DFT results

With PET-OMAD-S (machine-learned potential), we obtain for orthorhombic AsIn5PSb3 (Imm2) a G_VRH of 20.76 GPa, a VRH Young's modulus of 54.37 GPa, a VRH Poisson's ratio of 0.309, a Vickers hardness (empirical model) of 3.135 GPa, an isotropic aggregate V_P of 3.683 km/s and a transverse sound velocity v_t of the polycrystalline aggregate of 1.935 km/s.
Calculations on BaMg2Au (Cmcm) with HSE06 yield an E_f of -0.46 eV per atom.